Simulation summary

Formula  Space group  System  Method  Remark  Isotropic ⁹¹Zr hyperfine coupling a [MHz]
monoclinic ZrO2  P21/c  Mg on Zr's site next to Ti on Zr's site, charge -1, spin 1/2, about C1 symmetry, nucleus: Zr with 7 O at 2.06 to 2.26 Å, 2.26 Å from the atom with the most spin  r2SCAN on HSE06 geometries  this charge is never the stable one; the isotropic part is numerically unsure by about 3 MHz; the isotropic part lacks core polarization; in a test radical the isotropic part was over 25% off the all-electron value  9.86